Calculated properties

| Compound | Symmetry | Case | Theory | Remark | Result |
|---|---|---|---|---|---|
| splitting of a free IrF4 molecule into neutral IrF3 and F fragments | - | - | CCSD(T)//ωB97X-D3(BJ) | not checked against measurements | BDE at 0 K 3.80 eV |
| Sc-doped tetragonal (P42/nmc) ZrO2 with Sc on 6.25% of cation sites and compensating vacancies on 1.56% of O sites | - | no applied stress, one SQS realization with cell contents Zr30Sc2O63 | HSE06 on r2SCAN+rVV10 geometries | not checked against measurements | calculated band gap E_g (counting any defect levels) 5.6 eV |
| gas-phase dissociative ionization e⁻ + iPr-fmd → (CH3)2CHNCHNC(CH3)2⁺ + H + 2 e⁻ | - | parent molecule: the neutral radical of the N,N'-diisopropylformamidinato ligand | r2SCAN-D4//ωB97X-D3(BJ) | not checked against measurements | 0 K thermochemical threshold energy 9.33 eV |
| antipolar orthorhombic Pbca ZrO2 with a calcium cation fraction of 3.12% and a compensating oxygen-vacancy concentration of 1.56% of O sites | - | in-plane lattice fixed to the polar phase's (111) plane at +1% biaxial strain, most stable orientation of this phase, one Zr31CaO63 special quasirandom structure | r2SCAN+rVV10 | not checked against measurements | relative energy with respect to the ferroelectric Pca2_1 film -6.0 meV per formula unit |
| monoclinic (P21/c) ZrO2 with Gd on 6.25% of the cation sites and compensating vacancies on 1.56% of the O sites | - | stress-free, one quasi-random Zr30Gd2O63 cell | r2SCAN | not checked against measurements | mean optical dielectric constant 4.77 |
| reaction AlH2(acac)* → AlH(acac)* + H* on Al/Sc-terminated Al3Sc(111) | - | acac: acetylacetonate | RPBE//rev-vdW-DF2 | - | transition-state energy relative to the gas-phase reactant 0.16 eV |
| titanium disilicide | Fddd | Cl substituting for Ti in an off-center position, a < b < c axis setting | LAK + defect scattering theory | not checked against measurements | isotropic average of the dilute-limit defect resistivity per at.% 30.6 μΩ cm per at.% |
| isolated neutral Ga–Tc atom pair | - | lowest electronic state found, unrestricted calculation | scalar-relativistic r2SCAN | - | ⟨S²⟩ at 2.2 Å 6.25 |
| a-SiO2 with 4.1 OH/nm² | - | reaction O-H* + AlMe2(OiPr) → O-AlMe(OiPr)* + CH4 (first ligand exchange), slab model with a 1.45 nm² lateral cell | r2SCAN+rVV10 | this method missed its lab check on barriers; one patch of a glass that a learned potential made; the reference surface relaxed to a lower form | surface reaction barrier from the adsorbed reactant, E_act 0.63 eV; E_TS − E(separated reactants) -1.20 eV; activation energy of the reverse reaction starting from the adsorbed products 1.23 eV |
| Zr4Al3 | P6/mmm | 0.2 at.% excess Zr | r2SCAN + dilute-defect thermodynamics | this method missed its lab check on diffusion in compounds | apparent activation energy for diffusion parallel to c by the Zr vacancy mechanism at 300 °C, formation and migration energies combined 3.32 eV |
| gas-phase dissociative electron attachment e⁻ + TeMe(CF3) → TeMe + CF3⁻ | - | - | ωB97M-V//ωB97X-D3(BJ) | not checked against measurements | 0 K thermochemical threshold energy 0.43 eV |
| dissociation of CrOF⁻ into CrO⁻ and F in the gas phase | - | - | ωB97M-V//ωB97X-D3(BJ) | not checked against measurements; a ground state's spin is unsure | dissociation energy D_0 6.01 eV |